Calculations on the reaction O-H* + Cu(hfac)2 → O-Cu(hfac)* + Hhfac (Cu(hfac)2 = bis(hexafluoroacetylacetonato)copper) at a full inhibitor layer of (dimethylamino)trimethylsilane (bound by SiMe3(NMe2) + H* → SiC3H9* + C2H7N; 2.8 per nm²), less one molecule per cell, on amorphous SiO2 with 4.1 OH per nm² (1.45 nm² cell) with HSE06-D3(BJ)//r2SCAN+rVV10 (remark: not checked against measurements; one patch of a glass that a learned potential made; the slab has a lower form) yield a reaction energy from the separated reactants to the adsorbed products of 0.30 eV and a reaction energy from the separated reactants to the separated products of 0.76 eV.
Calculations on the reaction MoO2(acac)2 → MoO(acac)2* + O* (MoO2(acac)2 = bis(acetylacetonato)dioxomolybdenum) on bare Cu(111) surface (1.48 nm² cell) with rev-vdW-DF2//r2SCAN+rVV10 (remark: r2SCAN+rVV10 missed its lab check on barriers; the path was followed in a higher electronic state) yield a reaction barrier from the adsorbed state of 1.51 eV and a TS energy relative to separated reactants of 0.14 eV.
Calculations on tricarbonyl(trimethylenemethane)ruthenium adsorbed on a full inhibitor layer of 1,3-diisopropylimidazol-2-ylidene (bound by IiPr → C9H15N2* + ½ H2; 1.7 per nm²) on TiN(100) (clean surface) (1.78 nm² cell, gas at 10 Pa) with transition-state theory on rev-vdW-DF2//r2SCAN+rVV10 (remark: not checked against measurements; its electronic state is in doubt; with estimated vibrations) yield a log10 of the equilibrium fractional coverage by the intact molecule at 250 °C, ignoring reactions of -8.6.
With r2SCAN+rVV10, we obtain for the reaction O-H* + Hf(NMe2)4 → O-Hf(NMe2)3* + HNMe2 (Hf(NMe2)4 = tetrakis(dimethylamido)hafnium) at a full inhibitor layer of 1-octanethiol (bound by OctSH + OH* → C8H17S* + H2O; 4.2 per nm²), less one molecule per cell, on amorphous HfO2 with 6.7 OH per 100 Å² of surface (1.19 nm² cell) (remark: not checked against measurements; a surface atom is drawn up, over an unknown barrier; one patch of a glass that a learned potential made) a reaction energy from the separated reactants to the adsorbed products of 0.37 eV.
Calculations on the reaction RuO4 → RuO3* + O* at a full inhibitor layer of octylphosphonic acid (bound by OctPO3H2 → PC8H18O3* + ½ H2; 5.7 per nm²) on bare Ru(0001) surface (1.57 nm² cell, gas at 10 Pa) with transition-state theory on rev-vdW-DF2//r2SCAN+rVV10 (remark: not checked against measurements; from a constrained structure, not a true saddle; its electronic state is in doubt; the final products' energy is unknown; the top may be a constrained point on the way into the layer; with estimated vibrations) yield a lg(r_net / s⁻¹) per site, competing pathways excluded, T = 150 °C of -27.4, a lg(r_net / s⁻¹) per site, competing pathways excluded, T = 250 °C of -22.0 and a lg(r_net / s⁻¹) per site, competing pathways excluded, T = 350 °C of -18.4.
Calculations on the reaction Ru(tmm)(CO)3 → Ru(tmm)(CO)2* + CO* (Ru(tmm)(CO)3 = tricarbonyl(trimethylenemethane)ruthenium) at a full inhibitor layer of butanal (bound by butanal → C4H7O* + ½ H2; 4.0 per nm²), less one molecule per cell, on bare W(110) surface (1.48 nm² cell, gas at 10 Pa) with transition-state theory on optB88-vdW//r2SCAN+rVV10 (remark: not checked against measurements; from a constrained structure, not a true saddle; the inhibitors move aside, over an unknown barrier; the rate leaves out the wait in a deeper state, so may be far too fast; the top may be a constrained point on the way into the layer; the top may be too high; with estimated vibrations) yield a lg(r_net / s⁻¹) per site, competing pathways excluded, T = 150 °C of -7.0, a lg(r_net / s⁻¹) per site, competing pathways excluded, T = 250 °C of -6.2 and a lg(r_net / s⁻¹) per site, competing pathways excluded, T = 350 °C of -5.7.
Calculations on the reaction Mo(CO)6 → Mo(CO)5* + CO* at a full inhibitor layer of pyridine (bound by pyridine → C5H4N* + ½ H2; 4.6 per nm²), less one molecule per cell, on bare Mo(110) surface (1.54 nm² cell, gas at 10 Pa) with transition-state theory on optB88-vdW//r2SCAN+rVV10 (remark: not checked against measurements; from a constrained structure, not a true saddle; the rate leaves out the wait in a deeper state, so may be far too fast; the top may be a constrained point on the way into the layer; with estimated vibrations) yield an Arrhenius activation energy referenced to the adsorbed state at 250 °C of 0.19 eV, a log10 of the rate constant from the adsorbed state in s⁻¹ at 250 °C of 7.5, a base-10 logarithm of the reverse rate coefficient in s⁻¹ at 250 °C of -3.5 and a log10 of the reactive sticking coefficient at 250 °C of -4.4.
With ωB97M-V//r2SCAN+rVV10, we obtain for tetrakis(dimethylamido)hafnium adsorbed on a full inhibitor layer of octylphosphonic acid (bound by OctPO3H2 + NH2* → PC8H18O3* + NH3; 4.3 per nm²) on amorphous Si3N4 with 4.3 NH2 and 4.3 NH per nm² (1.16 nm² cell) (remark: not checked against measurements; one patch of a glass that a learned potential made; the slab has a lower form) a molecular adsorption energy (negative if bound) of -0.73 eV.